| compound | symmetry | system | functional | remark | result |
|---|---|---|---|---|---|
| Ta₂WSiC₄ | P3m1, #156 | +1.6% biaxial strain in (0001), no Poisson relaxation | DFT-PBEsol | without LO-TO splitting | top zone-centre optical mode 688 cm⁻¹ |
| Na₃Ir₃SeS₅ | Cm, #8 | - | r2SCAN+SOC | - | average volume per atom 18.2 Å3/atom |
| Hf₂TiTe₆ | P3̄m1, #164 | +2% biaxial strain in (0001), no Poisson relaxation | r2SCAN+D3(BJ) | - | mean density of states in a window of roughly ±0.2 eV centred on E_F 0.265 states/eV per atom; average in-plane stress (tensile positive) 1.824 GPa |
| CuAgSn₂N₂O₂ | Pm, #6 | - | MACE-MPA-0 (machine-learned potential) | - | isotropic shear modulus μ (Hill approximation) 21.99 GPa; Young's modulus (Voigt–Reuss–Hill average) 56.97 GPa; Poisson's ratio (Voigt–Reuss–Hill average) 0.295; longitudinal sound speed in the polycrystalline material 3.746 km s⁻¹; v_t (polycrystal) 2.018 km s⁻¹; elastic Debye temperature θ_D 255.8 K |
| Hf₄Te₃Se | C2, #5 | - | DFT-PBEsol | - | average volume per atom 21.8 Å3/atom |
| Ti₂Pt₂TlSb | I4̄2d, #122 | - | r2SCAN+rVV10 | - | computed E_gap 0.88 eV |
| NaLaYAg | P4mm, #99 | - | DFT-r2SCAN | doubtful | basal-plane resistivity due to electron-phonon scattering at 300 K 190.8 μΩ-cm; phonon-limited resistivity along the c axis at 300 K 337.4 μΩ-cm; electron-phonon coupling constant λ 2.235; electron MFP at 300 K 1.281 nm |
| RuWO₅ | I4mm, #107 | - | DFT-r2SCAN | doubtful | E_form -1.45 eV/atom |